NbPd (P4/mmm); GGA-PBEsol; density of states N(E) averaged over approximately EF ± 0.4 eV 0.751 states/eV per atom
Au₃Sn₆BiSb₂ (No. 12), +0.75% uniaxial strain along [001]; r2SCAN+SOC; density of states N(E) averaged over approximately EF ± 0.4 eV 0.436 states/eV per atom
SrIrFeGe₂ (No. 22); DFT-LDA; density of states N(E) averaged over approximately EF ± 0.4 eV 0.785 states/eV per atom; spin polarization ratio near the Fermi energy -42.60 %; largest local magnetic moment (spin contribution) 0.936 Bohr magnetons
MgCd₂InPd₆Si₂ (No. 160); r²SCAN; density of states N(E) averaged over approximately EF ± 0.4 eV 0.342 states/eV per atom; largest normal-mode wavenumber at the simulation cell's Brillouin-zone center 413.0 cm^-1
TiPd₃Zn₂ (No. 123); optB86b-vdW+SOC; density of states N(E) averaged over approximately EF ± 0.4 eV 0.544 states/eV per atom; largest local magnetic moment (spin contribution) 0.319 Bohr magnetons; maximum magnitude of the site-projected orbital moment 0.002 Bohr magnetons
Hf6ZnAg5 (Cmm2); HSE; density of states N(E) averaged over approximately EF ± 0.4 eV 0.387 states/eV per atom
TiIr₂Sn (No. 139); GGA-PBEsol; density of states N(E) averaged over approximately EF ± 0.4 eV 0.489 states/eV per atom; largest normal-mode wavenumber at the simulation cell's Brillouin-zone center 304.7 cm^-1
Sc₂GaZr₃N₆ (No. 12); rSCAN; density of states N(E) averaged over approximately EF ± 0.4 eV 0.230 states/eV per atom
Sc₂MnAgC (No. 123), +0.5% uniaxial strain along [001]; r2SCAN+rVV10; density of states N(E) averaged over approximately EF ± 0.4 eV 0.475 states/eV per atom; largest local magnetic moment (spin contribution) 3.108 Bohr magnetons
V₂Pd₈NiRu (No. 12), +0.8% uniaxial strain along [010]; WC; density of states N(E) averaged over approximately EF ± 0.4 eV 1.121 states/eV per atom
La₂NiZnB (No. 123); GGA-PBEsol; density of states N(E) averaged over approximately EF ± 0.4 eV 0.849 states/eV per atom; largest normal-mode wavenumber at the simulation cell's Brillouin-zone center 744.9 cm^-1
Hf3Nb5Ru4 (I4/mmm), +2% uniaxial strain along [001]; DFT-LDA; density of states N(E) averaged over approximately EF ± 0.4 eV 0.830 states/eV per atom
Ca₂AlF₈ (No. 12), +4.5% shear strain between [100] and [010]; optB88-vdW; density of states N(E) averaged over approximately EF ± 0.4 eV 1.063 states/eV per atom
InGa₅P₃Bi₃ (No. 156); GGA-PBEsol; density of states N(E) averaged over approximately EF ± 0.4 eV 0.242 states/eV per atom
YAgGa₂Al (No. 22); HSE12; density of states N(E) averaged over approximately EF ± 0.4 eV 0.173 states/eV per atom
NbPt₂ (No. 71); DFT-LDA; density of states N(E) averaged over approximately EF ± 0.4 eV 0.565 states/eV per atom
PtNiCu₂ (No. 25); r²SCAN; density of states N(E) averaged over approximately EF ± 0.4 eV 0.785 states/eV per atom; spin polarization ratio near the Fermi energy -47.80 %; largest local magnetic moment (spin contribution) 0.676 Bohr magnetons
Cu3SbSe4 (I-42m); GGA-PBEsol; density of states N(E) averaged over approximately EF ± 0.4 eV 0.390 states/eV per atom
MgCd2Sc6In3 (C2/m); r²SCAN; density of states N(E) averaged over approximately EF ± 0.4 eV 0.728 states/eV per atom; largest normal-mode wavenumber at the simulation cell's Brillouin-zone center 292.4 cm^-1
SnGeSi (No. 2); DFT-LDA; density of states N(E) averaged over approximately EF ± 0.4 eV 0.072 states/eV per atom
Ba₂Sr₃Pt (No. 12); r²SCAN; density of states N(E) averaged over approximately EF ± 0.4 eV 0.942 states/eV per atom; largest normal-mode wavenumber at the simulation cell's Brillouin-zone center 145.4 cm^-1
Fe₂Pt₂Al (No. 12); optB86b-vdW; density of states N(E) averaged over approximately EF ± 0.4 eV 0.784 states/eV per atom; spin polarization ratio near the Fermi energy -43.56 %; largest local magnetic moment (spin contribution) 2.572 Bohr magnetons
Ba3FeBi2O9 (P-3m1), at 1.5 GPa; AM05+U; density of states N(E) averaged over approximately EF ± 0.4 eV 0.082 states/eV per atom; spin polarization ratio near the Fermi energy -39.36 %; largest local magnetic moment (spin contribution) 4.150 Bohr magnetons
Co₄GaAlSn₂ (No. 47); DFT-LDA; density of states N(E) averaged over approximately EF ± 0.4 eV 0.575 states/eV per atom; spin polarization ratio near the Fermi energy -6.44 %; largest local magnetic moment (spin contribution) 0.668 Bohr magnetons